First-principles data

Task: estimate the PBEsol (partly with r²SCAN force constants) + T-matrix and Boltzmann transport result for an interstitial Pt atom (Pt_i) in β-silicon nitride in P63/m, no. 176 (charge q = 0, n_def = 1×10²⁰ cm⁻³) (remark: the same calculation in r2SCAN missed its lab check; the change in the bonds probably reaches beyond the atoms calculated; this method makes the pure crystal's conductivity far too high).
Answer: mean phonon scattering rate at 2 THz due solely to defect-induced IFC changes 0.29 ns⁻¹, mean phonon scattering rate at 3 THz due solely to defect-induced IFC changes 4.5 ns⁻¹, mean phonon scattering rate at 4 THz due solely to defect-induced IFC changes 12 ns⁻¹, mean phonon scattering rate at 6 THz due solely to defect-induced IFC changes 96 ns⁻¹, mean phonon scattering rate at 8 THz due solely to defect-induced IFC changes 92 ns⁻¹ and mean phonon scattering rate at 12 THz due solely to defect-induced IFC changes 110 ns⁻¹

Task: estimate the PBEsol (partly with r²SCAN force constants) + T-matrix and Boltzmann transport result for Cu replacing Zn (Cu_Zn) in zincite (zinc(II) oxide) (1 × 10^20 defects per cm^3, each with charge +1 and 2 unpaired electrons, no phonon scattering by free carriers) (remark: the same calculation in r2SCAN missed its lab check on dopants that give free carriers; the defect's scattering is probably a little low; leaves out scattering by the defect's spin or reorientation; the change in the bonds probably reaches beyond the atoms calculated; from a small supercell, whose images affect the defect strongly; sensitive to a small gap between the defect's levels).
Answer: mean phonon scattering rate at 1.5 THz due solely to defect-induced IFC changes 5.1 ns⁻¹, mean phonon scattering rate at 2 THz due solely to defect-induced IFC changes 23 ns⁻¹, mean phonon scattering rate at 3 THz due solely to defect-induced IFC changes 28 ns⁻¹ and mean phonon scattering rate at 4 THz due solely to defect-induced IFC changes 22 ns⁻¹

Q: What does PBEsol (partly with r²SCAN force constants) + T-matrix and Boltzmann transport give for Cr replacing Ga (Cr_Ga) in zinc-blende gallium(III) arsenide (defect conc. 1E20/cm³, zero charge, 3 unpaired e⁻) (remark: the same calculation in r2SCAN missed its lab check; leaves out scattering by the defect's spin or reorientation; rough, as its electronic state depends on the k-points)?
A: The mean phonon scattering rate at 0.5 THz due solely to defect-induced IFC changes is 3.0 ns⁻¹, the mean phonon scattering rate at 1 THz due solely to defect-induced IFC changes is 420 ns⁻¹, the mean phonon scattering rate at 1.5 THz due solely to defect-induced IFC changes is 56 ns⁻¹, the mean phonon scattering rate at 2 THz due solely to defect-induced IFC changes is 46 ns⁻¹, the mean phonon scattering rate at 3 THz due solely to defect-induced IFC changes is 42 ns⁻¹ and the mean phonon scattering rate at 4 THz due solely to defect-induced IFC changes is 8.5 ns⁻¹.

Task: estimate the r²SCAN + T-matrix and Boltzmann transport result for an interstitial Au atom (Au_i) in 4H-silicon carbide (4H polytype, +1 charge state, defect concentration 1×10²⁰ cm⁻³, free-carrier scattering neglected) (remark: this method missed its lab check on dopants that give free carriers; the defect's scattering is probably a little low; rough, as a distortion around the defect is nearly unstable; its structure depends on the supercell's size).
Answer: mean phonon scattering rate at 2 THz due solely to defect-induced IFC changes 54 ns⁻¹, mean phonon scattering rate at 3 THz due solely to defect-induced IFC changes 86 ns⁻¹, mean phonon scattering rate at 4 THz due solely to defect-induced IFC changes 23 ns⁻¹, mean phonon scattering rate at 6 THz due solely to defect-induced IFC changes 60 ns⁻¹, mean phonon scattering rate at 8 THz due solely to defect-induced IFC changes 130 ns⁻¹ and mean phonon scattering rate at 12 THz due solely to defect-induced IFC changes 140 ns⁻¹